PtPd3 (Cmmm) | r2SCAN | density of states N(E) averaged over approximately EF ± 0.2 eV: 1.941 states/eV per atom | mean carrier speed at the Fermi energy: 2.706 10⁵ m/s | arithmetic mean of the Voigt and Reuss shear moduli: 50.64 GPa | polycrystalline Young's modulus (Hill): 140.6 GPa | Hill-averaged Poisson ratio: 0.388 | polycrystalline P-wave velocity: 4.410 km/s